Calculated properties

Compound & System & Functional & Remark & Result \\
\hline
thermal ALD of RuAl on Al-terminated RuAl(100) from Ru3(CO)12, then Al(CH3)3 & doses: 10 Pa for 2 s then 100 Pa for 10 s, with 5 s purges & a mean-field microkinetic model on optB88-vdW//rev-vdW-DF2 (worse than guessing on published processes) & this model missed its lab check; growth from the precursor alone may be false; the model has no sink for the precursor's carbon, so any that stays limits growth; unlimited, CVD-like growth from an endless supply of gas, off the film's composition, with solid C favoured; the co-reactant alone keeps depositing its own metal & net Al atom uptake per ALD cycle at 400 °C 2.8 atoms/nm²; net Ru atom uptake per ALD cycle at 400 °C 0.20 atoms/nm² \\
Al3Ti thermal ALD with alternating TiCl4 and Al(C2H5)3 pulses, TiCl4 first, on Al-terminated Al3Ti(110) & doses: 10 Pa for 2 s then 100 Pa for 10 s, with 5 s purges & a mean-field microkinetic model on rev-vdW-DF2 (worse than guessing on published processes) & this model missed its lab check; saturation is unsure, as dense layers rebuild the surface; etching, with solid TiC favoured; that may be false, as this functional puts deposition too far uphill & net Al atom uptake per ALD cycle at 300 °C -0.97 atoms/nm²; net Ti atom uptake per ALD cycle at 300 °C -0.32 atoms/nm² \\